| compound | symmetry | theory | formation energy [eV/atom] |
|---|---|---|---|
| LiPbRuTa | F-43m, No. 216 | PET-MAD-S 1.6+D3(BJ) (machine-learned potential) | -0.07 |
| SnGe3Si8 | P3m1 | DFT (PBEsol) | 0.06 |